Simulation summary

unsupported 6-cation-layer (100) slab cleaved from ferroelectric o-ZrO$_2$ (Pca21), polar direction c, surface excess of 1 O per 26 Å² on each side, as peroxo species; HSE06 on r2SCAN+rVV10 geometries (remark: not checked against measurements); bulk energy of the parent phase with respect to monoclinic P21/c bulk: 62.7 meV per cation